Hf-for-Nb substitution in amorphous Ni60Nb40 (mean of the per-site values) was studied in DFT (r2SCAN) (remark: this method missed its lab check; a learned potential made the glass; only 2 sites gave a value; sites were chosen for an easy hop of the host's atom), where its ΔQ relative to Nb self-diffusion (ΔEm − Eb, vacancy mechanism, Eb > 0 for attraction) equals -0.45 eV.